Formula & Space group & Case & Method & Remark & Result \\
\hline
gallium zinc oxide (amorphous, 1 Ga per 1 Zn) & - & O atom (bonded to 1 Ga and 3 Zn at 1.82 to 2.13 Å), quenched structure 5, no defects & r2SCAN with semicore states & such values missed their lab check; a learned potential made the glass; the sign means little, as η is near 1 & oxygen-17 quadrupolar coupling C_Q 1.06 MHz \\
monoclinic hafnium oxide & - & Cr$_\text{Hf}$, charge state -1, 3 unpaired electrons & PBEsol (partly with r2SCAN force constants) + T-matrix & not checked against measurements; the defect's scattering is probably a little low; a charged defect's resonance can depend on the cell's size; leaves out scattering by the defect's spin or reorientation; the host's anharmonic force constants fit less well than usual & ν$_{res}$, lowest resonant scattering frequency of phonons, sharp or broad, from phase shifts 4.2 THz \\
polar orthorhombic Hf$_{0.5}$Zr$_{0.5}$O$_2$ (space group 29) with cation-site Ba at 3.12% and compensating O vacancies on 1.56% of the O sublattice & - & (001) thin film, in-plane biaxial strain -1%, one Zr$_{16}$Hf$_{15}$BaO$_{63}$ quasirandom supercell, homogeneous ferroelectric switching along the polar/spacer layer-exchange path & DFT (r2SCAN) & the same calculation in r2SCAN+rVV10 missed its lab check; real films switch at far lower fields & homogeneous-switching coercive field from the path's steepest slope, forward 12.6 MV/cm; intrinsic coercive field from the maximum slope of the switching path, backward 10.4 MV/cm \\
single Sr atom on freestanding 1T-ZrS$_2$ monolayer with one S vacancy in the top S layer & - & - & RPBE on r2SCAN+rVV10 geometries & the same calculation in r2SCAN+rVV10 missed its lab check & −ΔE$_{ads}$ at the most stable site, relative to the free atom 3.03 eV; transition-state energy relative to the isolated atom, for passage through the sheet 0.52 eV; energy at the most stable site relative to an adatom on the pristine sheet 0.33 eV; energy at the through-sheet saddle point with respect to an adatom on the defect-free sheet 3.88 eV \\
HfF4(100) & - & ligand transfer F* + AlCl3 → Cl* + AlFCl2, which hands Cl to a top Hf atom (originally bonded to 6 F), 1.52 nm² cell & transition-state theory on ωB97M-V//r2SCAN+rVV10 & r2SCAN+rVV10 missed its lab check on barriers; the products lie above the transition state & log10 k (k in s⁻¹) at 150 °C, starting from the adsorbed state 8.0; log10 k (k in s⁻¹) at 250 °C, starting from the adsorbed state 8.7; log10 k (k in s⁻¹) at 350 °C, starting from the adsorbed state 9.2 \\
F-terminated m-ZrO$_2$($\bar{1}$11) (18.0 F nm⁻²) & - & reaction Zr(NMe2)* + 3 F* → Zr vacancy + ZrF3(NMe2)(g) at a top Zr atom (originally bonded to 6 F; already out on the surface, 6.4 Å from its lattice site), for a reconstructed variant of the surface, lateral cell area 1.33 nm² & RPBE//r2SCAN+rVV10 & not checked against measurements; includes a rearrangement of the surface; the surface has many rebuilt forms, and lower ones may exist; the surface is metastable, as it has a lower form & desorption energy (E$_{des}$) of the etch product 0.38 eV \\
rhodium interstitial in amorphous Zn$_2$SiO$_4$ & - & charge state q = +3, lowest-energy site per supercell, averaged over supercells & DFT (r2SCAN) & a learned potential made the glass & Rh Bader charge 1.39 e; total magnetisation 0.0 Bohr magnetons \\
a-InGaZnO (In:Ga:Zn = 4:2:3) & - & O vacancy with one H 3.1 Å away (charge 0; as H on metal; the missing O was bonded to 1 In, 1 Ga and 2 Zn; the metals nearest to the vacant site are Zn at 1.9 Å, In at 2.2 Å, In at 2.4 Å, Ga at 2.7 Å and Ga at 3.4 Å) & LAK on r2SCAN geometries & not checked against measurements; a learned potential made the glass; it may ionize in a larger cell; this form is never the stable one in HSE06 & second-moment width √M$_2$ of the full In, Ga and H ESR hyperfine envelope 335.5 mT; rms EPR linewidth ΔB$_{rms}$ (whole pattern, In, Ga and H hyperfine structure, top-contributing nucleus left out) 25.7 mT; spin participation ratio (as a fraction of a cell of about 170 atoms) 0.054 \\
amorphous In-Ga-Zn oxide (In:Ga:Zn = 1:4:1) & - & O atom (bonded to 1 In and 2 Ga; to 2 In and 2 Ga without the defect; 3.57 Å from the defect) at an O vacancy holding one H (charge -1; as H on metal; the missing O was bonded to 1 In and 2 Ga; nearest metals In at 1.8 Å, Ga at 1.8 Å, Ga at 2.4 Å, Ga at 3.2 Å and Ga at 3.3 Å) & LAK on r2SCAN geometries & such values missed their lab check; a learned potential made the glass; metals trap two of the electrons, and in HSE06 such forms are almost never as stable as charge +1 & oxygen-17 quadrupolar coupling C_Q 2.99 MHz \\
tetragonal (P42/nmc) Hf0.5Zr0.5O2 with Gd on 12.5% of the cation sites and compensating vacancies on 3.12% of the O sites & - & clamped to the polar phase's (111) plane at +2% biaxial strain, in its own lowest orientation, one quasi-random Hf14Zr14Gd4O62 cell & DFT (PBEsol) & the same calculation in r2SCAN+rVV10 missed its lab check; the polar phase is strongly distorted; the tetragonal cell is distorted, and is tetragonal only on average & ΔE vs. polar Pca21 film -20.0 meV per formula unit \\
the aqueous cleavage of the Si-O bond of SiF3-OSi(OH)3 (a cluster model of SiO2) by water & - & no further explicit waters, etchant at 1 mol/L, associative path & DLPNO-CCSD(T)/CBS//B3LYP-D4 plus ωB97M-V/SMD solvation & this method missed its lab check & G$_{rel}$ of the reactant complex (RC) at 25 °C, with the infinitely separated reactants set to zero 7.0 kJ/mol; Gibbs free energy of the first transition state (Si-O bond formation) relative to the separated reactants at 25 °C 28.7 kJ/mol; Gibbs energy change from the separated reactants to the first intermediate (adduct) at 25 °C 25.7 kJ/mol; ΔG of TS2 vs. separated reactants (H transfer, 25 °C) 128.4 kJ/mol; ΔG(IM2) relative to isolated reactants (adduct, T = 25 °C) 48.2 kJ/mol; free energy of the third transition state (Si-O bond breaking) with respect to the isolated reactants at 25 °C 48.6 kJ/mol \\
cubic indium arsenide & F$\bar{4}$3m & (100)-oriented surface, 18.3 Å thick slab, stepped cut, 6.11 × 6.11 Å surface cell, topmost In atom & DFT (r2SCAN) & the clean faces are a reconstruction, which may need heat to form; may depend on the slab's thickness & QTAIM atomic charge 0.61 e; closest In-As contact 2.488 angstrom \\
reaction Cu(hfac)(cod)* + O* → Cu(cod)* + CF3C(O)2CHC(CF3)O* on Cu(111) & - & cod: 1,5-cyclooctadiene, hfac: hexafluoroacetylacetonate & harmonic transition-state theory on rev-vdW-DF2 & this method missed its lab check on barriers; the saddle is only one stage's, and another may be higher; a lower minimum lies just before the saddle; DFT didn't follow the whole path & lg(k$_f$/s⁻¹) at 200 °C, site-normalised, unit coverages 13.0; lg(k$_f$/s⁻¹) at 300 °C, site-normalised, unit coverages 13.1; lg(k$_f$/s⁻¹) at 400 °C, site-normalised, unit coverages 13.1 \\
orthorhombic molybdenum mononitride & Pnma & Br$_\text{i}$, another low-energy configuration, substitutional Br on the N sublattice with the ejected N left off-lattice, Br with 6 Mo and 9 N neighbors and 0.12 Å from the closest N site of the perfect crystal & PBEsol on rescaled r2SCAN geometries & not checked against measurements; the small cell strains the interstitial, raising its energy & E − E$_{ref}$ (no ZPE, ref. = most stable site in r2SCAN, with Br adjacent to 6 Mo + 8 N and host N moved off-lattice) 0.45 eV \\
HCOOH(ads) → HCOO(ads) + H(ads) on Mo(110) at a (CH$_3$)$_3$CN precoverage of 2.9 nm⁻² & - & 1.75 nm² of surface per periodic cell & optB88-vdW//rev-vdW-DF2 & the same calculation in rev-vdW-DF2 missed its lab check on clean surfaces' barriers; any barrier to entering the layer is left out & E$_a$,app (from the gas-phase reactant) -0.84 eV \\
In(OH)$_2$(H$_2$O)–PH$_2$ + H2O (aqueous In–P cleavage, InP cluster model) & - & +4 explicit H2O, pure H2O, hydrolysis & B3LYP-D4/C-PCM & this method missed its lab check; the metal has fewer neighbors than in many solids, so may react far more easily than its film; the metal may hold too few waters; ωB97M-V's barriers on metals are below measured ones & Gibbs free energy increase at 25 °C between the two points that define the ωB97M-V barrier 83.5 kJ/mol \\
gas-phase conversion of Pt(CH$_3$)(OH)(CO)$_2$ to Pt(OH)$_2$(CO)$_2$ via protonolysis by H$_2$O with release of CH$_4$ & - & - & PW6B95-D3(BJ)//ωB97X-D3(BJ) & the same calculation in ωB97M-V missed its lab check on transition metals' reaction enthalpies & reaction enthalpy ΔH$_r$ (298 K) 0.8 kJ/mol \\
diamond cubic silicon & - & Bi$_\text{Si}$-F$_\text{i}$, most stable configuration of each charge state & DFT (r2SCAN) & the pair may not be bound & minimum eigenvalue of the elastic dipole tensor P(q = +2), electron chemical potential at the VBM (positive for a defect that expands the host) 13.9 eV; elastic dipole tensor, middle principal component, q = +2, E$_F$ at VBM, positive if the defect expands the lattice 13.9 eV; largest elastic dipole eigenvalue at charge +2, Fermi energy at the valence-band maximum (positive if the lattice expands) 25.6 eV \\
alpha-quartz germanium dioxide & - & Al$_\text{Ge}$-N$_\text{O}$, most stable configuration of each charge state & hybrid DFT (HSE06) & depends on the cell's size; its two charges lie on unlike sites or axes; not checked against measurements & pressure coefficient of the (+1/0) transition level relative to the valence band maximum 98 meV/GPa; pressure dependence of the (+1/0) level depth below E$_C$, d(E$_C$ − E$_T$)/dP -42 meV/GPa \\
a-InGaZnO (In:Ga:Zn = 3:1:1) & - & O atom (bonded to 4 In; 2.65 Å from the defect) at an O vacancy holding one H (charge -1; as H on metal; the missing O was bonded to 2 In and 2 Zn; nearest metals Zn at 1.7 Å, In at 1.9 Å, Zn at 2.2 Å, In at 2.4 Å and Zn at 3.3 Å) & DFT (r2SCAN) & not checked against measurements; a learned potential made the glass; it may ionize in a larger cell; metals trap two of the electrons, and in HSE06 such forms are almost never as stable as charge +1; without the cell's charged background, about 0.2 eV higher per unit of positive charge; with the core hole its sign may differ & ΔE$_B$(O 1s, initial state) with respect to the pristine-film O average -0.07 eV; ΔE$_B$(O 1s, initial state) with respect to the same site in the defect-free cell -0.18 eV \\
beta-silicon nitride & - & Ir$_\text{i}$, charge +2, spin 1/2, about Ci symmetry, nucleus: N with 3 Si at 1.75 to 1.76 Å and 1 Ir at 2.53 Å, 2.53 Å from the atom with the most spin, mean of 2 alike & r2SCAN on HSE06 geometries & - & ¹⁴N nuclear quadrupole coupling constant -1.17 MHz; spin density integrated over the atom's Voronoi cell 0.125 electrons \\
antipolar Pbca HfO$_2$ co-doped with 3.12% Y on the cation sublattice and 1.56% H on the anion sublattice & - & relaxed lattice parameters and positions (zero stress), one Hf$_{31}$YO$_{63}$H SQS, no configurational averaging & r2SCAN+rVV10 & - & average Bader charge of Y 2.22 e; average Bader charge of Hf 2.73 e; average Bader charge of O -1.37 e; average Bader charge of H -0.66 e \\
atomic I adsorbed on Ru(0001) precovered with 6.9 CH3 per nm² & - & 1.02 nm² cell & rev-vdW-DF2 & this method missed its lab check on clean surfaces & surface binding energy of the adsorbate, E$_b$ (negative if bound) -3.09 eV; change in adsorption energy relative to the clean surface (positive = weaker binding) 0.61 eV \\
ZnF$_2$(110) & - & ligand transfer F* + CCl4 → Cl* + CFCl3, which hands Cl to a top Zn atom (originally bonded to 5 F), simulation cell with a 1.65 nm² cross-section parallel to the surface & r2SCAN+rVV10 & - & equilibrium length of the newly formed Cl-Zn bond in the optimized product structure 2.54 angstrom \\